α-Al$_{2}$O$_{3}$ (R-3c, rhombohedral), iridium at the aluminum position (Ir$_\text{Al}$), charge -2, spin 1, about C3 symmetry, nucleus: O with 3 Al at 1.77 to 1.89 Å and 1 Ir at 2.13 Å, 2.13 Å from the atom with the most spin, mean of 3 alike | DD-PBE0 on HSE06 geometries (remark: this charge is never the stable one) | isotropic ¹⁷O hyperfine coupling a: -23.7 MHz | axial ¹⁷O hyperfine coupling b (A∥ = a + 2b): -4.82 MHz | quadrupole coupling eQVzz/h of ¹⁷O: 2.02 MHz | net spin on the atom (in its Voronoi cell): 0.060 electrons
ferroelectric orthorhombic HfO$_{2}$, titanium–zirconium defect pair (Ti$_\text{Hf}$–Zr$_\text{Hf}$), charge -2, spin 1, about C1 symmetry, nucleus: O with 1 Zr at 2.03 Å, 1 Hf at 2.04 Å and 1 Ti at 2.15 Å, 2.15 Å from the atom with the most spin | PBEsol on HSE06 geometries (remark: the electron may be partly the host's own) | isotropic ¹⁷O hyperfine coupling a: 4.20 MHz | axial ¹⁷O hyperfine coupling b (A∥ = a + 2b): -0.43 MHz | net spin on the atom (in its Voronoi cell): 0.032 electrons